Computed values

Q: What does r²SCAN give for monoclinic CuSb3Sn2 (Cm, no. 8) ((001)-plane biaxial strain: -1%)?
A: The D(E) averaged from about 0.4 eV below to about 0.4 eV above EF is 0.200 states/eV per atom, the strain energy Es is 2.245 meV/atom and the average in-plane normal stress (+ tensile, − compressive) is -1.062 GPa.

Q: What does GGA-PBEsol give for rhombohedral CoFe4Pb2 (R-3m, no. 166)?
A: The volume is 14.6 A^3/atom.

Task: estimate the r²SCAN result for orthorhombic C4NbScZr2 (Cmmm, no. 65).
Answer: calculated density 6.144 g/cm^3 and mean NN distance 2.291 angstrom

Q: What does optPBE-vdW give for cubic Ag3Cd (Pm-3m, no. 221) (at the lattice parameters of Ag3In)?
A: The D(E) averaged from about 0.2 eV below to about 0.2 eV above EF is 0.294 states/eV per atom, the G_VRH is 20.82 GPa, the VRH Young's modulus is 56.71 GPa, the C11 is 83.39 GPa, the C12 is 60.96 GPa and the C44 is 31.47 GPa.

Task: estimate the PET-OMat-S (machine-learned potential) result for tetragonal NbNi12Sb2Zr (I4/mmm, no. 139).
Answer: C44 76.45 GPa, Voigt-Reuss-Hill Poisson ratio ν_VRH 0.331, longitudinal sound velocity vl (polycrystalline) 5.181 km s⁻¹, polycrystalline transverse sound velocity 2.603 km s⁻¹ and Debye temperature from elastic constants 371.1 K

Task: estimate the GGA-PBEsol result for orthorhombic As2Na6O12SbTl3 (I222, no. 23) (remark: doubtful).
Answer: hole effective mass (harmonic mean over directions) 1.463 mₑ

Task: estimate the r²SCAN result for monoclinic MoN5Zr5 (C2/m, no. 12).
Answer: Mo-site bond length averaged over the 6 nearest neighbours 2.291 angstrom

Task: estimate the rev-vdW-DF2 result for rhombohedral BrNSn (R-3m, no. 166).
Answer: volume 19.2 A^3/atom

Task: estimate the HSE result for CrAu3 (Pm-3m) (-1% biaxial strain in the (001) plane).
Answer: D(E) averaged from about 0.2 eV below to about 0.2 eV above EF 0.240 states/eV per atom, spin polarisation of the electronic states near the Fermi level -31.51 % and largest local magnetic moment (spin contribution) 4.145 μ_B

Task: estimate the DFT-LDA result for orthorhombic AuCu5Sn2 (Pmm2, no. 25) (remark: doubtful: it includes the strain energy of another functional's geometry).
Answer: E_f -0.02 eV/atom

Q: What does OFR2 give for niobium gallium carbide MAX phase?
A: The E_f is -0.62 eV/atom.

Q: What does r²SCAN0 give for trigonal CdSSe5Zn5 (P3m1, no. 156) (uniaxially strained by -1.6% along [11-20])?
A: The calculated minimum direct band gap is 3.250 eV.

Q: What does rev-vdW-DF2 give for monoclinic As2Cu2SSe (Pc, no. 7)?
A: The E_f is -0.10 eV/atom.

Task: estimate the r²SCAN-L result for monoclinic AsRuSe (P21, no. 4).
Answer: volume 18.0 A^3/atom

Task: estimate the GGA-PBEsol result for orthorhombic CuGe2Mn5 (Amm2, no. 38).
Answer: volume 11.7 A^3/atom

Task: estimate the MACE-MPA-0+D3(BJ) (machine-learned potential) result for hexagonal ordered InTe0.5Se0.5 (P-6m2, no. 187).
Answer: volume 32.4 A^3/atom

Task: estimate the r²SCAN result for trigonal Cd2PbSe2Te (P3m1, no. 156) (at the lattice parameters of PbMg2Se2Te).
Answer: mean NN distance 2.874 angstrom and Cd-site bond length averaged over the 6 nearest neighbours 2.864 angstrom

Q: What does SG4 give for LuCuBi2 (P4/nmm)?
A: The volume is 23.1 A^3/atom.

Task: estimate the SevenNet-l3i5 (machine-learned potential) result for orthorhombic NiRh4Ru (Amm2, no. 38) (remark: without LO-TO splitting).
Answer: highest-frequency Γ mode without LO–TO splitting 243 1/cm

Task: estimate the revTPSS result for Ag3Ru4 (R-3m) (+2% biaxial strain in the (0001) plane).
Answer: D(E) averaged from about 0.2 eV below to about 0.2 eV above EF 0.989 states/eV per atom

Task: estimate the EAM (force field) result for trigonal CoNi9Pt2 (P-3m1, no. 164).
Answer: volume 11.2 A^3/atom

Task: estimate the GGA-PBEsol result for a freestanding sheet of ordered GeSe0.5Te0.5.
Answer: unit-cell edge length a 4.052 angstrom, lattice constant b 4.200 angstrom, mean NN distance 2.597 angstrom, thickness d from the bottommost to the topmost atom 2.844 angstrom, shortest Te–X distance (X in the first shell) 2.721 angstrom and distance from tellurium to the furthest atom in its first coordination sphere 2.823 angstrom

Q: What does r²SCAN give for tetragonal divanadium pentoxide (V2O5) (I4/mmm, no. 139) (at the lattice parameters of Nb2O5)?
A: The mean NN distance is 1.756 angstrom and the mean distance between the V site and its first-shell neighbors is 1.986 angstrom.

Task: estimate the HLE17 result for ramsdellite titanium(IV) oxide (Pnma, no. 62) (uniaxially strained by -1.2% along [001]).
Answer: calculated minimum direct band gap 2.666 eV
Experiment gives unstrained TiO2 (anatase, I41/amd) a smallest direct gap of 3.5 eV.

Q: What does PBEsol+DMFT give for tetragonal AgGa4Ni (P4/mmm, no. 123)?
A: The maximum PM-phase persistent d-shell moment is 0.045 μ_B, the maximum short-time (τ = 0) d-shell moment is 0.971 μ_B and the m*/m_band is 1.049.

Q: What does GGA-PBEsol give for tetragonal AgRu (P4/mmm, no. 123) (at the lattice parameters of AgCu)?
A: The mean NN distance is 2.677 angstrom and the Ru-site bond length averaged over the 12 nearest neighbours is 2.712 angstrom.

Task: estimate the r²SCAN result for tetragonal Co2Si2Ti (I4/mmm, no. 139).
Answer: volume 12.6 A^3/atom

Q: What does MACE-MPA-0 (machine-learned potential) give for cubic BaGaO3 (Pm-3m, no. 221)?
A: The longitudinal sound velocity vl (polycrystalline) is 5.483 km s⁻¹, the polycrystalline transverse sound velocity is 2.786 km s⁻¹ and the Debye temperature from elastic constants is 392.6 K.

Task: estimate the GGA-PBEsol result for trigonal tellurium.
Answer: lowest optical phonon frequency at Γ (imaginary shown as negative) 80.20 1/cm

Q: What does WC give for In2S2Te (Immm)?
A: The E_f is -0.38 eV/atom.

Q: What does rSCAN give for V3Co2Pt (P4/mmm)?
A: The D(E) averaged from about 0.2 eV below to about 0.2 eV above EF is 1.062 states/eV per atom.

Task: estimate the revTPSS result for tetragonal MgMoZr2 (P4/mmm, no. 123).
Answer: D(E) averaged from about 0.2 eV below to about 0.2 eV above EF 0.940 states/eV per atom and average band velocity magnitude at EF 3.298 10⁵ m/s